AgH6LiNaRh [F-43m, No. 216]
functional: HSE06
remark: doubtful: it includes the strain energy of another functional's geometry
E_mix (ref. Na2LiRhH6 and Ag2LiRhH6, both Fm-3m): -6.890 meV/atom